Calculated properties

[r2SCAN's bands fitted to HSE06's (with spin-orbit coupling)] rhombohedral lithium molybdenum sulfide Li₂Mo₃S₄ in R3̄, temperature: 600, bands: hse06, doping: 21: HSE06+SOC band gap of the bands used (negative for band overlap) = 2.25 eV
[r2SCAN's bands fitted to HSE06's (with spin-orbit coupling)] PbTe in P63/mmc, temperature: 600, bands: hse06, doping: 20: HSE06+SOC band gap of the bands used (negative for band overlap) = 0.16 eV